| formula | system | theory | remark | C-H separation at the saddle point for the dissociating bond [Å] | ν$_{imag}$ of the transition state (magnitude, slab frozen) [cm-1] | net Bader charge of the adsorbate at the transition state [e] | E$_{ZPE}$(TS) − E$_{ZPE}$(IS) [eV] |
|---|---|---|---|---|---|---|---|
| the reaction Ir(CH2CHCHCH2)(Cp)* → Ir(cyclo[CCHCHCHCH])(CH2CHCHCH2)* + H* on Ir(211) precovered with 7.7 O per nm² | 1.82 nm² cell | rev-vdW-DF2 | - | 1.49 | 1010 | 0.46 | -0.21 |
| Ru(C$_{6}$H$_{6}$)(chd)* → Ru(cyclo[CCHCHCHCHCH])(chd)* + H* on Ru(10$\bar{1}$5), NH precoverage 5.9 nm⁻² | 1.69 nm² cell, chd: 1,3-cyclohexadiene | rev-vdW-DF2 | the layer rearranges into a higher form than its reference, and a lower one may exist; the search may have missed a lower arrangement of the layer | 1.65 | 704 | -0.62 | -0.20 |
| reaction dmap* → CH3N(CH3)CH2C(CH3)O* + H* on Al/Ni-terminated NiAl(110) precovered with 2.4 dmap per nm² | 1.64 nm² cell, dmap: 1-dimethylamino-2-propoxide | rev-vdW-DF2 | the layer has a lower arrangement that the search missed; the layer rearranges into a higher form than its reference, and a lower one may exist | 1.65 | 806 | -1.15 | -0.13 |
| reaction MoO2(acac)2* → MoO2(CH3C(O)CC(CH3)O)(acac)* + H* on Mo(110) precovered with 9.1 O per nm² | 1.75 nm² cell, acac: acetylacetonate | rev-vdW-DF2 | the barrier may be too high, as the path starts above the reactants' lowest state | 1.66 | 1057 | -2.24 | -0.17 |